{"formula": "reaction [SiO2F(OH)]²⁻ + HF ⇌ [SiO2F2]²⁻ + H2O in aqueous solution", "xc": "ωB97M-V/C-PCM//B3LYP-D4 with no outer waters", "remark": "not checked against measurements, and ωB97M-V/SMD's mean absolute error on binding constants is 8.1 log units", "log10(Keq) at T = 25 °C": 9.7}
{"formula": "reaction [Ti(OH)4(H2O)2] + CH4N2O ⇌ [TiO(CH4N2O)(OH)2(H2O)2] + H2O in aqueous solution", "case": "ligand, in any protonation state: urea", "xc": "ωB97M-V/SMD//B3LYP-D4 with 12 explicit outer waters", "remark": "not checked against measurements, and ωB97M-V/SMD's mean absolute error on binding constants is 1.8 log units", "log10(Keq) at T = 25 °C": 3.5, "standard free energy of reaction (ΔG°_r, 25 °C) [kJ/mol]": -20.2}
{"formula": "reaction [SiO(OH)3]⁻ + C3H6O3 ⇌ [Si(C3H4O3)(OH)3]⁻ + H2O in aqueous solution", "case": "ligand, in any protonation state: L-lactate", "xc": "r2SCAN-D4/SMD//B3LYP-D4 with 12 explicit outer waters", "remark": "not checked against measurements, and ωB97M-V/SMD's mean absolute error on binding constants is 1.8 log units", "log10(Keq) at T = 25 °C": 3.9}
{"formula": "reaction [SiO2(OH)2]²⁻ + H4SiO4 ⇌ [SiO(H2SiO4)(OH)2]²⁻ + H2O in aqueous solution", "case": "ligand, in any protonation state: silicate", "xc": "PBE0-D3(BJ)/SMD//B3LYP-D4 with 12 explicit outer waters", "remark": "not checked against measurements, and ωB97M-V/SMD's mean absolute error on binding constants is 1.8 log units", "log10(Keq) at T = 25 °C": 2.1}
{"formula": "the aqueous equilibrium [Sb(HO2)2(OH)4]⁻ + H2O2 ⇌ [Sb(HO2)3(OH)3]⁻ + H2O", "case": "ligand, in any protonation state: peroxide", "xc": "PBE0-D3(BJ)/SMD//B3LYP-D4 with 12 explicit outer waters", "remark": "not checked against measurements, and ωB97M-V/SMD's mean absolute error on binding constants is 1.8 log units", "log10(Keq) at T = 25 °C": -1.7}
{"formula": "reaction [GeF5(OH)]²⁻ + HF ⇌ [GeF6]²⁻ + H2O in aqueous solution", "xc": "DLPNO-CCSD(T)/CBS//B3LYP-D4 plus ωB97M-V/SMD solvation with no outer waters", "remark": "not checked against measurements, and ωB97M-V/SMD's mean absolute error on binding constants is 8.1 log units", "log10(Keq) at T = 25 °C": 8.2}
{"formula": "the aqueous equilibrium [Si(C2O4)(OH)4]²⁻ + C2H2O4 ⇌ [Si(C2O4)2(OH)2]²⁻ + 2 H2O", "case": "ligand, in any protonation state: oxalate", "xc": "DLPNO-CCSD(T)/CBS//B3LYP-D4 plus ωB97M-V/SMD solvation with no outer waters", "remark": "not checked against measurements, and ωB97M-V/SMD's mean absolute error on binding constants is 8.1 log units", "log10(Keq) at T = 25 °C": 19.3}
{"formula": "the aqueous equilibrium [Ti(OH)4(H2O)2] + NH2OH ⇌ [Ti(NH2O)(OH)3(H2O)] + 2 H2O", "case": "ligand, in any protonation state: hydroxylamine", "xc": "LC-ωPBE-D3(BJ)/SMD//B3LYP-D4 with no outer waters", "remark": "not checked against measurements, and ωB97M-V/SMD's mean absolute error on binding constants is 8.1 log units", "log10(Keq) at T = 25 °C": 9.1}